Simulation summary

When a surface Mo atom (bonded to H and 10 Mo; level with the adsorbate-free surface's top heavy atom; one of 2 alike) beside the adsorbed product of the step BH3 → BH2* + H* on clean (110) surface of molybdenum (surface concentration Γ = 0.89 nm⁻²) is calculated with r2SCAN ΔSCF on r2SCAN+rVV10 geometries (remark: its lab check passed, but had no case like this; the product may have lower forms), the core-level Mo 3d5/2 binding energy (from the Fermi level, calibrated to one measured line) is 227.73 eV, the core-level Mo 3d5/2 binding-energy shift (relative to the substrate's own line) is -0.17 eV, the initial-state part of the Mo 3d5/2 shift (relative to the substrate's own line) is -0.03 eV and the final-state (screening) part of the Mo 3d5/2 shift (relative to the substrate's own line) is -0.14 eV.
When the band of the bend of OH bonded to Si (the 3rd highest in wavenumber of 3 such; 3 modes per cell) at the reacting site after the step O-H* + Hf(OMe)4 → O-Hf(OMe)3* + MeOH on hydroxylated (101) face of α-cristobalite SiO2 with 4.9 OH nm⁻² present as single silanols (simulation cell of 1.6 nm²) is calculated with GGA-PBEsol (remark: not checked against measurements; the product may have lower forms; rough, from few k-points), the infrared intensity (per cell, summed over both in-plane directions) is 250 km/mol.
We ran CCSD(T)//ωB97X-D3(BJ) on the production of NH2⁻ plus ZnCl by dissociative attachment of a free electron to vapor-phase ZnCl(NH2) (remark: not checked against measurements) and found that its thermochemical threshold energy at 0 K is 2.91 eV.
When interstitial H (charge -1; 1.1 Å into the orthorhombic Hf0.5Zr0.5O2 from the interface; nearest its centre are H at 0.0 Å, Zr at 2.0 Å and Hf at 2.0 Å) in a stack of orthorhombic Hf0.5Zr0.5O2(100) on amorphous SiO2 is calculated with PBEsol on HSE06 geometries (remark: atoms' shifts narrowly missed their lab check; one small model of the interface; the alloy is an ordered stand-in), the initial-state Hf 4f binding-energy shift caused by the defect (one atom 3.1 Å from the defect's centre) is -0.18 eV, the initial-state Si 2p binding-energy shift caused by the defect (one atom 3.2 Å from the defect's centre) is -0.28 eV, the initial-state O 1s binding-energy shift caused by the defect (one atom 3.6 Å from the defect's centre) is -0.15 eV and the initial-state O 1s binding-energy shift caused by the defect (one atom 3.7 Å from the defect's centre) is -0.21 eV.